First-principles data

Pd (Fm-3m) (+1.5% biaxial strain in the (111) plane) was studied in HSE, where its calculated VBM–CBM gap equals 0.00 eV. Experimentally, unstrained Pd (Fm-3m) has a band gap of 0 eV (a metal, no gap).
Within DFT-LDA, Zn2SSe (P-4m2) (+0.8% biaxial strain in the (001) plane) is found to have a calculated VBM–CBM gap of 1.61 eV.
Within CAM-B3LYP, Li3AgSi2O6 (P21) is found to have a calculated VBM–CBM gap of 7.05 eV.
Within HSE, Sr2IrRuFe2Ge4 (C222) is found to have a calculated VBM–CBM gap of 0.00 eV.
Within GGA-PBEsol, intermetallic LaY4Au (P4/mmm) is found to have a calculated VBM–CBM gap of 0.00 eV.
Within HSE, V6Mo3MnCr2 (Cmmm) (+1.2% uniaxial strain along [010]) is found to have a calculated VBM–CBM gap of 0.00 eV.
Hf2TiSnC4 (hafnium titanium tin carbide) (P3m1) was studied in GGA-PBEsol, where its calculated VBM–CBM gap equals 0.94 eV.
intermetallic PtNi2Al3 (P4/mmm) was studied in r2SCAN+SOC, where its calculated VBM–CBM gap equals 0.00 eV.